Simulation summary

Within ωB97M-V//r2SCAN+rVV10, the reaction C2H3O2* + H2 → AcOH + H* at a full inhibitor layer of acetic acid (bound by AcOH + OH* → C2H3O2* + H2O; 4.5 per nm²) on hydroxylated m-ZrO₂(-111) slab carrying 4.5 bridging OH per nm² (1.33 nm² supercell) (remark: r2SCAN+rVV10 missed its lab check on layers' densities and losses) is found to have a ΔEr for forming the adsorbed products from the non-interacting reactants of 1.04 eV, a reaction energy from the separated reactants to the separated products of 2.35 eV and a desorption energy of the gaseous by-product of 1.31 eV. the reaction C2* → 2 C* on Si-terminated Mo3Si(110) was studied in r2SCAN+rVV10//rev-vdW-DF2 (remark: not checked against measurements), where its reaction energy with each species adsorbed separately equals 1.55 eV.